Computed values

crystal & symmetry & case & functional & remark & result \\
\hline
IGZO (InGaZnO₄) & #10 & (Sn_Ga–Oᵢ) defect complex, Ga and Zn ordered in rows, charge -1, atom: Sn with 6 O at 1.93 to 2.17 Å, part of the defect & r2SCAN & - & ground-state Bader charge of Sn 2.50 e \\
rutile stannic oxide & #136 & (In_Sn–Hᵢ) defect complex, charge 0 & r2SCAN & - & mean Bader charge on 2 Sn atoms at 3.0 Å from the defect centre 2.56 e; Bader charge of one O atom 3.1 Å from the defect center -1.30 e; Bader charge of one O atom 3.3 Å from the defect center -1.29 e; Bader charge of one O atom 3.7 Å from the defect center -1.29 e; Bader charge of one Sn atom 4.1 Å from the defect center 2.58 e \\
interstitial Sn in amorphous W₂N & - & relaxed from the largest voids, mean over sites & r2SCAN & a learned potential made the glass & net atomic charge of Sn at its resting site from Bader analysis 0.43 e; Bader volume of Sn at its equilibrium site 18.4 Å³; Sn magnetic moment at the energy minimum 0.0 μB; separation of the tin atom from its closest neighbor in the relaxed state 2.42 Å \\
zirconium mononitride (ZrN) & #225 & migration of the tin interstitial & r2SCAN & - & QTAIM (Bader) net atomic charge of Sn at the saddle point 0.07 e; m_Sn at the TS 0.0 μB; saddle-point relaxation volume 35.7 Å³; d_min(Sn-N) at the TS 2.06 Å; d_min(Sn-Zr) at the TS 2.42 Å \\
Sn_i in CDO (SiCOH), CH3/Si = 2/3 & - & charge +1, mean over cells' lowest sites & r2SCAN & the glass is a bond-switching model & q_Bader(Sn) 0.87 e; total spin moment M_tot 1 μB \\
one Sn atom on a free-standing trigonal-prismatic (1H) WSe₂ monolayer missing one Se atom from its upper face & - & where it lands from above & r2SCAN+rVV10 & - & q_Bader(Sn) 0.36 e; atomic moment of tin by Hirshfeld analysis 0.32 μB; total spin moment M_tot 2 μB; shortest Sn–W distance d_min 2.96 Å \\
wurtzite zinc(II) oxide & #186 & (Sn_Zn–Hᵢ) defect complex, charge +1, atom: Sn with 3 O at 2.09 to 2.10 Å, part of the defect & r2SCAN & - & ground-state Bader charge of Sn 1.42 e \\
bare Si(100), with buckled dimers (p(2×2)) & - & Sn atom (in C6H18N3Sn; bonded to 3 N) of reacted Sn(NMe2)4 (split into C6H18N3Sn (on Si) and C2H6N (on Si)), coverage 0.85 per nm² & r2SCAN on r2SCAN+rVV10 geometries & other products may be lower & ground-state Bader charge of Sn 1.18 e; Bader charge of Sn with the core hole (hole charge included) 1.45 e; adsorbate Bader electron gain in the core-hole state (overstates charge transfer) 0.30 \\
copper (Cu) & #225 & brittle cleavage along a (110) sheet of Sn solutes occupying Cu lattice sites, 2.77 Sn per nm² or 1 per 4 primitive cells of the plane, neutral cell, cut between atomic planes 1.26 Å apart, with Sn on the relaxed surface after cleaving & r2SCAN & - & Sn Bader charge 0.26 e; closest Sn-Cu contact 2.605 Å; height of tin relative to the outermost substrate atom 0.47 Å \\
low quartz (silicon dioxide) & - & (Sn_Si–Oᵢ) defect complex, charge -2, atom: Sn with 5 O at 1.95 to 2.04 Å, part of the defect & r2SCAN & - & ground-state Bader charge of Sn 2.55 e \\
one tin atom on an unsupported 1T-SnS₂ monolayer with two sulfur vacancies, one on each side, at the closest possible distance & - & where it lands & r2SCAN+rVV10 & - & q_Bader(Sn) 0.90 e; atomic moment of tin by Hirshfeld analysis 0.00 μB; total spin moment M_tot 0 μB; shortest Sn–S distance d_min 2.58 Å; smallest Sn···Sn distance 2.98 Å \\
silicon carbide (SiC) & #216 & Sn replacing Si at the coherent twin interface with (111) twin plane, a rotation twin, charge 0 & r2SCAN & - & Bader charge of Sn at the site nearest the fault plane 1.60 e; d_min(Sn–X) at the site nearest the fault plane, X = any neighboring atom 2.091 Å; QTAIM charge of Sn at a site remote from the fault 1.61 e; nearest-neighbor distance of Sn far from the fault 2.089 Å; relaxation volume at a bulk-like site far from the fault plane 9.7 Å³ \\
interstitial Sn in amorphous Ta₃₆Si₁₄N₅₀ & - & relaxed from the largest voids, mean over sites & r2SCAN & a learned potential made the glass & Sn Bader charge in the transition state for the lowest-barrier migration hop 0.73 e; atoms-in-molecules (AIM) volume of Sn at the saddle of the easiest diffusion jump 19.6 Å³; magnetic moment of Sn at the saddle point of the jump with the lowest migration barrier 0.0 μB; closest-atom distance from Sn at the transition state of the lowest-barrier diffusion hop 2.14 Å \\
interstitial Sn in amorphous TaN & - & relaxed from the largest voids, mean over sites & r2SCAN & a learned potential made the glass & net atomic charge of Sn at its resting site from Bader analysis 0.00 e; Bader volume of Sn at its equilibrium site 20.3 Å³; Sn magnetic moment at the energy minimum 0.0 μB; separation of the tin atom from its closest neighbor in the relaxed state 2.42 Å \\
β-silicon nitride & #176 & Sn_Si defect, charge -2, atom: Sn with 4 N at 2.12 to 2.58 Å, part of the defect & r2SCAN & - & ground-state Bader charge of Sn 1.18 e \\
Sn on Cu's site in amorphous Cu50Ta50 & - & mean over sites & r2SCAN & a learned potential made the glass & q_Bader(Sn) -0.33 e; V_Bader(Sn) 19.0 Å³; Sn magnetic moment 0.0 μB; d_min(Sn–X), X = any neighbouring atom 2.51 Å \\